{"formula": "ordered Hf0.5Zr0.5O2", "sg": "Pc", "case": "La_Hf-Si_Hf, polar orthorhombic phase, Hf and Zr in alternate (001) planes, charge 0, spin 1/2, about C1 symmetry, nucleus: Zr with 7 O at 2.05 to 2.26 Å, 2.26 Å from the atom with the most spin", "xc": "PBEsol on HSE06 geometries", "remark": "a lower, rearranged state exists; the isotropic part is numerically unsure by about 3 MHz; the isotropic part lacks core polarization", "a_iso(⁹¹Zr) [MHz]": 8.29}